Simulation summary

Within harmonic transition-state theory on RPBE//rev-vdW-DF2, the surface dissociation step (CH3)3CNH2* + * → (CH3)3CNH* + H* on N/Ti-terminated TiN(100) is found to have a log10 k_f(200 °C) in s⁻¹ of 2.0, a log10 k_f(300 °C) in s⁻¹ of 3.8, a log10 k_f(400 °C) in s⁻¹ of 5.1, a log10 of the site-normalized backward rate constant in s⁻¹ at unit coverages, 300 °C of 7.6 and a log10 of the reactive sticking probability at 300 °C of -13.1.
an O vacancy holding two H in amorphous In-Ga-Zn oxide (In:Ga:Zn = 1:1:2) (mean over sites, Fermi level at the conduction band minimum, against ½O2 and ½H2) was studied in DD-PBE0 (remark: a learned potential made the glass; not checked against measurements), where its ΔE_f (charge +2) equals 3.67 eV and its ΔE_f (charge 0) equals 3.54 eV.
Within harmonic transition-state theory on RPBE//rev-vdW-DF2, the surface dissociation step Al(CH3)3Cl* + * → Al(CH3)3* + Cl* on Al/Ir-terminated IrAl(110) (remark: a bond is so stretched that an adsorbate may be little more than its pieces; further bonds break past the saddle) is found to have a log10 of the site-normalized backward rate constant in s⁻¹ at unit coverages, 300 °C of 4.6.
A C atom (bonded to 3 H and As; one of 3 alike) of gaseous trimethylarsine (AsMe3) (isolated gas-phase molecule) was studied in PBEsol ΔSCF on r2SCAN+rVV10 geometries (remark: its lab check passed, but lacked some of these elements), where its vacuum-referenced C 1s core-level binding energy calibrated against one experimental peak equals 290.13 eV and its ΔBE(C 1s) vs. gas-phase CH4 (reference C bonded to 4 H) equals -0.71 eV.
the reaction 11/3 WSi2(s) + W(C6H6)2(g) → 22/3 SiC(s) + 14/3 WC(s) + 6 H2(g) was studied in rev-vdW-DF2 (remark: this method missed its lab check, putting depositions too far uphill), where its electronic energy of reaction equals -5.95 eV, its reaction free energy at 200 °C with each gas at 1 bar equals -9.61 eV, its reaction free energy at 300 °C with each gas at 1 bar equals -10.09 eV and its reaction free energy at 400 °C with each gas at 1 bar equals -10.57 eV.
the gas-phase reaction Y(NEtMe)3 + NH3 → Y(NH2)(NEtMe)2 + HNEtMe was studied in PBE0-D3(BJ) (remark: not checked against measurements), where its molar enthalpy of reaction, Δ_rH_m, at 298 K equals 0.8 kJ mol⁻¹ and its entropy of reaction, ΔS_rxn (T = 298 K, P = 1 bar) equals 41 J/(mol K).
Within r2SCAN+rVV10, a C atom (in C5HF6O2; bonded to 3 F and C; one of 2 alike) of reacted hexafluoroacetylacetone (enol) (split into C5HF6O2 (on In and Zn) and H (on O)) on clean amorphous InGaZnO4 surface (adsorption density 0.86 nm⁻²) (remark: one small patch, and a learned potential made the glass; other products may be lower) is found to have a distance from C to its nearest bonded F neighbour of 1.32 Å, a longest C–F bond of 1.35 Å, a C-C bond distance of 1.55 Å and a z coordinate relative to the highest non-hydrogen atom of the slab without adsorbate of 2.1 Å.
Within PBE0-D3(BJ)//ωB97X-D3(BJ), gaseous ZrF2(NMe2)2 (name: bis(dimethylamido)difluorozirconium) (remark: not checked against measurements) is found to have a vertical ionization potential of 8.22 eV and an adiabatic ionization energy (AIE) of 7.44 eV.
A top Al atom (originally bonded to 4 F and 2 O) carrying 2 py (py = pyridine) on amorphous AlOF (in a rebuilt form of the surface, 1.39 nm² cell) was studied in r2SCAN+rVV10 (remark: a state may be metastable; crowded by its periodic images; one site of one small amorphous model), where its q_Bader(Al) equals 2.58 e, its total Bader charge on the ligands equals 0.12 e, its outward shift of the Al atom equals 2.09 Å, its shortest surface bond of the Al atom equals 1.79 Å and its number of surface atoms still bonded to the Al atom equals 2.
Within scalar-relativistic r2SCAN, an isolated pair of neutral Mo and In atoms (lowest electronic state found, the interaction energy over the bare nuclei's repulsion) (remark: not checked against measurements) is found to have a screening function at an interatomic distance of 1.4 Å of 0.00218, a screening function at an interatomic distance of 1.5 Å of 0.00156, a screening function at an interatomic distance of 1.6 Å of 0.00111, a screening function at an interatomic distance of 1.8 Å of 0.000535, a screening function at an interatomic distance of 2 Å of 0.000229 and a screening function at an interatomic distance of 2.2 Å of 5.46e-05.
the reaction NH3* + Cl* → NH2* + HCl* on Ni/Si-terminated NiSi(010) (axes b < a < c) was studied in rev-vdW-DF2 (remark: this method missed its lab check; a lower minimum lies just before the saddle), where its E_TS − E_IS, with the reactants adsorbed separately as the initial state equals 1.38 eV.
the gas-phase ion-pair formation e⁻ + TaCl4(acac) → TaCl4⁺ + acac⁻ + e⁻ (acac: acetylacetonato) was studied in B2GP-PLYP-D3(BJ)//ωB97X-D3(BJ) (remark: not checked against measurements), where its 0 K thermochemical threshold energy equals 8.85 eV.